Computed values

HSE run on Ti3Mn3O (space group P-31m, No. 162), 2 + 2 superlattice finished: net moment = 1.44 μB per atom